Simulation summary

Q: What does r²SCAN give for Hf2CrFe3 (space group R-3m)?
A: The quadrupole coupling size (Cr) is 2.64 MHz, the highest NQR line (Cr) is 1.32 MHz, the field gradient Vzz (Fe) is -2.86 ×10²¹ V/m² and the field gradient's asymmetry (Fe) is 0.14.

Q: What does r²SCAN give for ScPd9Bi2 (space group P4/mmm)?
A: The quadrupole coupling size (Bi) is 81.3 MHz and the highest NQR line (Bi) is 13.6 MHz.

Task: estimate the r2SCAN+rVV10 result for Cs3BaCa2I9 (space group P-3m1).
Answer: quadrupole coupling size (Ca) 0.052 MHz and highest NQR line (Ca) 0.011 MHz

Task: estimate the r²SCAN result for MgPd6Cu2 (space group P-3m1).
Answer: quadrupole coupling size (Cu) 1.90 MHz and highest NQR line (Cu) 0.951 MHz

Task: estimate the r²SCAN result for Mn2As3 (space group R-3c).
Answer: quadrupole coupling size (As) 104 MHz and highest NQR line (As) 53.2 MHz

Q: What does r2SCAN+rVV10 give for K2Sc2UTe6 (space group C2/m)?
A: The quadrupole coupling size (Sc) is 1.84 MHz and the highest NQR line (Sc) is 0.394 MHz.

Task: estimate the r²SCAN result for Hf3Zr3ZnBi2 (space group P-62m).
Answer: quadrupole coupling size (Zr) 32.8 MHz, highest NQR line (Zr) 9.35 MHz, field gradient Vzz (Zn) -4.85 ×10²¹ V/m², field gradient's asymmetry (Zn) 0.00, quadrupole coupling size (Zn) 14.3 MHz and highest NQR line (Zn) 4.29 MHz

Task: estimate the r²SCAN result for Sc4CoGa (space group C2/c).
Answer: quadrupole coupling size (Ga) 30.6 MHz and highest NQR line (Ga) 15.7 MHz

Task: estimate the r²SCAN result for MnPd4Zn (space group C2/m).
Answer: quadrupole coupling size (Zn) 2.84 MHz and highest NQR line (Zn) 0.755 MHz

Q: What does r²SCAN give for CsKSiO3 (space group P-1)?
A: The quadrupole coupling size (K) is 2.76 MHz, the highest NQR line (K) is 1.42 MHz, the field gradient Vzz (Si) is 5.42 ×10²¹ V/m² and the field gradient's asymmetry (Si) is 0.82.

Task: estimate the r²SCAN result for NaLiTeS3 (space group P21/m).
Answer: quadrupole coupling size (Li) 0.065 MHz, highest NQR line (Li) 0.034 MHz, field gradient Vzz (Te) -3.24 ×10²¹ V/m² and field gradient's asymmetry (Te) 0.39

Task: estimate the r²SCAN result for KBaLaF6 (space group P-6).
Answer: quadrupole coupling size (Ba) 30.3 MHz, highest NQR line (Ba) 15.1 MHz, field gradient Vzz (La) -8.37 ×10²¹ V/m², field gradient's asymmetry (La) 0.00, quadrupole coupling size (La) 41.7 MHz and highest NQR line (La) 8.93 MHz

Q: What does r2SCAN+rVV10 give for cesium hexachloroprotactinate(IV) (space group P-3m1)?
A: The quadrupole coupling size (Cl) is 5.28 MHz and the highest NQR line (Cl) is 2.77 MHz.

Q: What does r²SCAN give for bismuth tantalate (space group I41/a)?
A: The quadrupole coupling size (Ta) is 1349 MHz, the highest NQR line (Ta) is 289 MHz, the field gradient Vzz (O) is -2.53 ×10²¹ V/m², the field gradient's asymmetry (O) is 0.27, the quadrupole coupling size (O) is 1.57 MHz and the highest NQR line (O) is 0.463 MHz.

Q: What does r²SCAN give for ThAl3 (space group P63/mmc)?
A: The quadrupole coupling size (Al) is 1.59 MHz and the highest NQR line (Al) is 0.464 MHz.

Q: What does r²SCAN give for Ca2ZrS4 (space group Pbam)?
A: The quadrupole coupling size (Zr) is 27.1 MHz and the highest NQR line (Zr) is 7.97 MHz.

Task: estimate the r²SCAN result for NaGaGe2O6 pyroxene.
Answer: quadrupole coupling size (Ga) 6.66 MHz, highest NQR line (Ga) 3.35 MHz, field gradient Vzz (Ge) -6.50 ×10²¹ V/m², field gradient's asymmetry (Ge) 0.35, quadrupole coupling size (Ge) 30.8 MHz and highest NQR line (Ge) 5.08 MHz

Q: What does r²SCAN give for NaErO2 (space group R-3m)?
A: The quadrupole coupling size (O) is 0.216 MHz and the highest NQR line (O) is 0.065 MHz.

Task: estimate the r²SCAN result for Ba2ScHO3 (space group P4/nmm).
Answer: quadrupole coupling size (H) 0.0034 MHz and highest NQR line (H) 0.0025 MHz

Task: estimate the r²SCAN result for HfVCAs (space group P63mc).
Answer: quadrupole coupling size (As) 54.2 MHz and highest NQR line (As) 27.1 MHz

Q: What does r²SCAN give for CsLuNb6Cl18 (space group P-31c)?
A: The quadrupole coupling size (Lu) is 182 MHz, the highest NQR line (Lu) is 38.9 MHz, the field gradient Vzz (Nb) is -3.61 ×10²¹ V/m², the field gradient's asymmetry (Nb) is 0.11, the quadrupole coupling size (Nb) is 27.9 MHz and the highest NQR line (Nb) is 4.65 MHz.

Task: estimate the r²SCAN result for Ca4Pt7Ge6 (space group Im-3m).
Answer: quadrupole coupling size (Ge) 9.74 MHz and highest NQR line (Ge) 1.62 MHz

Task: estimate the r²SCAN result for Hf2AsPS2 (space group Imm2).
Answer: quadrupole coupling size (S) 3.09 MHz and highest NQR line (S) 1.61 MHz

Q: What does r²SCAN give for MgZnSeS (space group R3m)?
A: The quadrupole coupling size (Zn) is 2.52 MHz, the highest NQR line (Zn) is 0.756 MHz, the field gradient Vzz (Se) is -7.14 ×10²¹ V/m², the field gradient's asymmetry (Se) is 0.00, the field gradient Vzz (S) is 3.33 ×10²¹ V/m² and the field gradient's asymmetry (S) is 0.00.